NaBaZr₂O₆ (space group P4/mmm, No. 123) by PBEsol -> density of states N(E) averaged over approximately E_F ± 0.2 eV 0.594 states/eV per atom, G_VRH 69.55 GPa, polycrystalline Young's modulus (Hill) 180.9 GPa, elastic stiffness c11 250.9 GPa, elastic stiffness c12 133.9 GPa, elastic stiffness c13 68.27 GPa
RuGeSi (space group P-62m) by HSE06 -> density of states N(E) averaged over approximately E_F ± 0.2 eV 0.477 states/eV per atom